| compound | symmetry | method | volume [Å³ per atom] |
|---|---|---|---|
| Mo3SSe4Te | Cm | PBE+D3(BJ) | 20 |